{"compound": "CrOI₂⁺ + O + 2e⁻ channel in electron ionization of gaseous CrO₂I₂", "method": "CCSD(T)//ωB97X-D3(BJ)", "remark": "not checked against measurements; some of this molecule's thresholds have a large triples correction; a ground state's spin is unsure", "E_th (thermochemical, 0 K) [eV]": 14.32}
{"compound": "the gas-phase ion-pair formation e⁻ + Al(OiPr)2 → Al(OiPr)⁺ + OiPr⁻ + e⁻", "method": "B2GP-PLYP-D3(BJ)//ωB97X-D3(BJ)", "remark": "not checked against measurements", "E_th (thermochemical, 0 K) [eV]": 9.53}
{"compound": "gas-phase dissociative electron attachment e⁻ + SiMe3(acac) → SiMe2(acac) + CH3⁻", "system": "acac: acetylacetonato", "method": "PBE0-D3(BJ)//ωB97X-D3(BJ)", "remark": "not checked against measurements", "E_th (thermochemical, 0 K) [eV]": 1.80}
{"compound": "gas-phase dissociative ionization e⁻ + Se(OH)(OEt) → Se(OH)⁺ + OEt + 2 e⁻", "method": "ωB97M-V//ωB97X-D3(BJ)", "remark": "not checked against measurements; a structure keeps a stray imaginary mode", "E_th (thermochemical, 0 K) [eV]": 11.48}
{"compound": "gas-phase dissociative ionization e⁻ + Ta(iPr)F4 → TaF4 + iPr⁺ + 2 e⁻", "method": "PBE0-D3(BJ)//ωB97X-D3(BJ)", "remark": "not checked against measurements", "E_th (thermochemical, 0 K) [eV]": 10.00}
{"compound": "dissociative electron attachment to gas-phase NbF₄ yielding F⁻ and NbF₃", "method": "r²SCAN-D4//ωB97X-D3(BJ)", "remark": "not checked against measurements; a ground state's spin is unsure", "E_th (thermochemical, 0 K) [eV]": 2.54}
{"compound": "the gas-phase dissociative ionization e⁻ + Si(NH2)(NMe2) → Si(NH2) + NMe2⁺ + 2 e⁻", "method": "r²SCAN-D4//ωB97X-D3(BJ)", "remark": "not checked against measurements; a ground state's spin is unsure; the ion is taken intact, though it has a lower isomer", "E_th (thermochemical, 0 K) [eV]": 12.09}
{"compound": "gas-phase electron-impact dissociative ionization SO₂ + e⁻ → O⁺ + SO + 2e⁻", "method": "CCSD(T)//ωB97X-D3(BJ)", "remark": "not checked against measurements", "E_th (thermochemical, 0 K) [eV]": 19.02}
{"compound": "gas-phase ion-pair formation e⁻ + BCl(NEtMe) → BCl⁻ + NEtMe⁺ (rearranged) + e⁻", "method": "r²SCAN-D4//ωB97X-D3(BJ)", "remark": "not checked against measurements", "E_th (thermochemical, 0 K) [eV]": 9.00}
{"compound": "the gas-phase dissociative ionization e⁻ + RuO3F2 → RuO3F⁺ + F + 2 e⁻", "method": "CCSD(T)//ωB97X-D3(BJ)", "remark": "not checked against measurements; some of this molecule's thresholds have a large triples correction", "E_th (thermochemical, 0 K) [eV]": 11.76}
{"compound": "the gas-phase dissociative ionization e⁻ + BiBr2 → BiBr + Br⁺ + 2 e⁻", "method": "r²SCAN-D4//ωB97X-D3(BJ)", "remark": "not checked against measurements", "E_th (thermochemical, 0 K) [eV]": 14.17}
{"compound": "Ga(OH)₂⁺ + Cl + 2e⁻ channel in electron ionization of gaseous GaCl(OH)₂", "method": "ωB97M-V//ωB97X-D3(BJ)", "remark": "not checked against measurements", "E_th (thermochemical, 0 K) [eV]": 12.03}
{"compound": "dissociative electron attachment to gas-phase Y(SiH₃)₃ forming SiH₃⁻ and Y(SiH₃)₂", "method": "r²SCAN-D4//ωB97X-D3(BJ)", "remark": "not checked against measurements", "E_th (thermochemical, 0 K) [eV]": 1.01}
{"compound": "gas-phase ion-pair formation e⁻ + MeC≡CMe → CH3CCCH2⁺ + H⁻ + e⁻", "system": "parent molecule: 2-butyne", "method": "PBE0-D3(BJ)//ωB97X-D3(BJ)", "remark": "not checked against measurements", "E_th (thermochemical, 0 K) [eV]": 10.96}
{"compound": "gas-phase dissociative ionization e⁻ + MoOCl(OiPr) → MoO(OiPr)⁺ + Cl + 2 e⁻", "method": "ωB97M-V//ωB97X-D3(BJ)", "remark": "not checked against measurements", "E_th (thermochemical, 0 K) [eV]": 11.82}
{"compound": "dissociative attachment of a free electron to TaF₄(NCO) (gas phase, products TaF₃(NCO)⁻ and F)", "method": "PBE0-D3(BJ)//ωB97X-D3(BJ)", "remark": "not checked against measurements", "E_th (thermochemical, 0 K) [eV]": 4.06}
{"compound": "electron-induced heterolytic cleavage of gas-phase Bi(SiH₃) into the Bi cation and the SiH₃ anion", "method": "ωB97M-V//ωB97X-D3(BJ)", "remark": "not checked against measurements; an atom's spin-orbit lowering may be too small", "E_th (thermochemical, 0 K) [eV]": 7.84}
{"compound": "gas-phase dissociative ionization e⁻ + Hthd → (CH3)3CCCHC(O)C(CH3)3 + OH⁺ + 2 e⁻", "system": "parent molecule: 2,2,6,6-tetramethyl-3,5-heptanedione (enol)", "method": "ωB97M-V//ωB97X-D3(BJ)", "E_th (thermochemical, 0 K) [eV]": 18.16}
{"compound": "the gas-phase dissociative electron attachment e⁻ + Ga(allyl)2 → Ga(allyl)⁻ (rearranged) + allyl", "method": "CCSD(T)//ωB97X-D3(BJ)", "remark": "not checked against measurements", "E_th (thermochemical, 0 K) [eV]": 0.63}
{"compound": "gas-phase dissociative ionization e⁻ + SiCl4(PMe3) → SiCl4⁺ + PMe3 + 2 e⁻", "method": "PBE0-D3(BJ)//ωB97X-D3(BJ)", "remark": "not checked against measurements", "E_th (thermochemical, 0 K) [eV]": 11.53}
{"compound": "the gas-phase dissociative ionization e⁻ + ZnS → Zn⁺ + S + 2 e⁻", "method": "r²SCAN-D4//ωB97X-D3(BJ)", "remark": "not checked against measurements", "E_th (thermochemical, 0 K) [eV]": 10.96}
{"compound": "gas-phase electron-impact dissociative ionization BH₂F + e⁻ → H⁺ + BHF + 2e⁻", "method": "PBE0-D3(BJ)//ωB97X-D3(BJ)", "remark": "not checked against measurements", "E_th (thermochemical, 0 K) [eV]": 17.91}
{"compound": "gas-phase dissociative electron attachment e⁻ + AsCl2(OEt) → AsCl2⁻ + OEt", "method": "B2GP-PLYP-D3(BJ)//ωB97X-D3(BJ)", "remark": "not checked against measurements; a ground state's spin is unsure; a structure keeps a stray imaginary mode", "E_th (thermochemical, 0 K) [eV]": 1.52}
{"compound": "dissociative attachment of a free electron to WSCl₄ (gas phase, products WSCl₃⁻ and Cl)", "method": "PBE0-D3(BJ)//ωB97X-D3(BJ)", "remark": "not checked against measurements", "E_th (thermochemical, 0 K) [eV]": 0.48}
{"compound": "gas-phase dissociative electron attachment e⁻ + Zr(NH2)(NMe2) → Zr(NMe2)⁻ + NH2", "method": "CCSD(T)//ωB97X-D3(BJ)", "remark": "not checked against measurements; a ground state's spin is unsure", "E_th (thermochemical, 0 K) [eV]": 3.79}
{"compound": "gas-phase ion-pair formation e⁻ + SiMe3(NHSiMe3) → SiMe3⁺ + NHSiMe3⁻ + e⁻", "method": "r²SCAN-D4//ωB97X-D3(BJ)", "remark": "not checked against measurements", "E_th (thermochemical, 0 K) [eV]": 9.27}
{"compound": "gas-phase dissociative ionization e⁻ + SiH3(OEt) → SiH2(OEt) + H⁺ + 2 e⁻", "method": "r²SCAN-D4//ωB97X-D3(BJ)", "remark": "not checked against measurements", "E_th (thermochemical, 0 K) [eV]": 17.33}
{"compound": "gas-phase dissociative ionization e⁻ + Hf(NH2)(NMe2) → Hf(NH2) + NMe2⁺ + 2 e⁻", "method": "r²SCAN-D4//ωB97X-D3(BJ)", "remark": "not checked against measurements; a ground state's spin is unsure; the ion is taken intact, though it has a lower isomer", "E_th (thermochemical, 0 K) [eV]": 12.28}
{"compound": "gas-phase dissociative electron attachment e⁻ + GeMe2(OH)2 → GeMe(OH)2 + CH3⁻", "method": "PBE0-D3(BJ)//ωB97X-D3(BJ)", "remark": "not checked against measurements", "E_th (thermochemical, 0 K) [eV]": 3.39}
{"compound": "NbO⁺ + Br + 2e⁻ channel in electron ionization of gaseous NbOBr", "method": "r²SCAN-D4//ωB97X-D3(BJ)", "remark": "not checked against measurements", "E_th (thermochemical, 0 K) [eV]": 11.39}
{"compound": "gas-phase dissociative ionization e⁻ + Rh(OMe)3 → Rh(OMe)2⁺ (rearranged) + OCH3 + 2 e⁻", "method": "ωB97M-V//ωB97X-D3(BJ)", "remark": "not checked against measurements", "E_th (thermochemical, 0 K) [eV]": 9.01}
{"compound": "the gas-phase dissociative ionization e⁻ + SiH(NsBu2) → Si(NsBu2) + H⁺ + 2 e⁻", "method": "ωB97M-V//ωB97X-D3(BJ)", "remark": "not checked against measurements", "E_th (thermochemical, 0 K) [eV]": 16.75}